DFT results

Formula & Case & Method & Remark & Result \\
\hline
amorphous In-Ga-Zn oxide (In:Ga:Zn = 1:1:2) & O atom (of a hydroxyl; neighbours Ga at 1.90 Å (which has 4 O), In at 2.22 Å (6 O), In at 2.47 Å (6 O); H at 1.038 Å; 1.04 Å from the defect) at interstitial H (charge -1; as a hydroxyl; nearest metals Ga at 2.3 Å, Ga at 2.4 Å, In at 2.8 Å, In at 2.8 Å and Zn at 2.9 Å) & HSE06 ΔSCF on r2SCAN geometries & a learned potential made the glass; it may ionize in a larger cell; metals trap two of the electrons, and in HSE06 such forms are almost never as stable as charge +1; includes a lasting rearrangement of the glass; without the cell's charged background, about 0.2 eV higher per unit of positive charge & core-level O 1s binding-energy shift (relative to its element's mean in the defect-free film) 1.28 eV \\
C-type Y₂O₃ & oxygen-site nitrogen paired with yttrium-site silicon, charge 0, on the Y site with 6 O at 2.25 to 2.33 Å, atom: O with 1 Si at 1.73 Å and 3 Y at 2.43 to 2.47 Å, 1.7 Å from the defect & HSE06 ΔSCF on r2SCAN geometries & such values missed their lab check & core-level O 1s binding-energy shift (relative to the perfect crystal) 0.89 eV \\